Task: estimate the DD-RSH-CAM with spin-orbit coupling result for SnO (stannous oxide) [Cmce].
Answer: computed electronic band gap 2.32 eV
Measurements on SnO (P4/nmm) find a band gap of 0.7 eV (indirect, optical absorption).

Q: What does HSE06 give for beta-iron tetraphosphide?
A: The computed electronic band gap is 1.73 eV.
Measurements on FeP4 (monoclinic, P21/c) find a band gap of 0.32 eV (300 K, thermal gap, twice the resistivity activation energy, resistivity vs temperature).

Q: What does r2SCAN+U give for CaLaMnSbO6 [Pc]?
A: The computed electronic band gap is 2.48 eV.

Task: estimate the HSE06 result for Hf3AuC2 [P63/mmc].
Answer: computed electronic band gap 0.00 eV